Simulation summary

Crystal & Space group & System & Functional & Remark & Result \\
\hline
Mg3TiNi4 & P4/mmm & (110) surface, 10.5 Å film & AM05 & - & calculated band gap 0.0 eV \\
orthorhombic Ga$_{3}$Rh$_{4}$Sc & #47 & neutral Va$_{\mathrm{Rh}}$ (next to 4 Ga and 4 Sc), 32-atom cell & PBEsol & - & density of states within about 0.4 eV of the Fermi level 0.352 states/eV per atom \\
PdAgTl2Cl6 & Fm-3m & Pb substituting for Tl, 1 in 8 & r2SCAN & doubtful & substitution energy 0.0 eV \\
tetragonal Ag$_{3}$LiSc$_{4}$Se$_{8}$ & #82 & - & PBEsol & - & volume 21 Å³/atom \\